* In4S3Se3 (P2/m), -3% biaxial strain in the (001) plane: SevenNet-0+D3(BJ) (machine-learned potential) elastic strain energy 14.47 meV/atom, mean in-plane normal stress in the tension-positive convention -3.369 GPa